First-principles data

Na2Pb2Se3 (#12) by DFT (r2SCAN) => calculated density 5.069 g/cm^3, mean NN distance 2.816 Å, lattice parameter a 14.59 Å, lattice parameter b 4.460 Å, cell parameter along the c axis 7.493 Å, β (conventional cell) 110.4 deg